Compound & Space group & Functional & Remark & Energy of mixing from InAlB2P4 and InAlB2Sb4 in the Pmm2 structure [meV/atom] \\
\hline
InAlB$_{2}$Sb$_{2}$P$_{2}$ & No. 25 & r2SCAN & doubtful: the cell and its end members may not have kept one structure & 58.77 \\
InAlB$_{2}$SbP$_{3}$ & No. 25 & HSE06 & - & 37.03 \\